DFT results

monoclinic Ca3SbP (space group #12) by r2SCAN+rVV10 -> antimony electric field gradient (V_zz) 3.85 ×10²¹ V/m², asymmetry parameter η of the Sb EFG tensor 0.91, unsigned quadrupole coupling constant (QCC) of Sb 50.5 MHz, max. NQR freq. (Sb) 13.6 MHz, phosphorus electric field gradient (V_zz) 4.21 ×10²¹ V/m², asymmetry parameter η of the P EFG tensor 0.13
monoclinic Y2RhZn2 (space group #15) by r2SCAN -> yttrium electric field gradient (V_zz) 5.13 ×10²¹ V/m², asymmetry parameter η of the Y EFG tensor 0.98, rhodium electric field gradient (V_zz) -4.11 ×10²¹ V/m², asymmetry parameter η of the Rh EFG tensor 0.02, zinc electric field gradient (V_zz) 4.32 ×10²¹ V/m², asymmetry parameter η of the Zn EFG tensor 0.83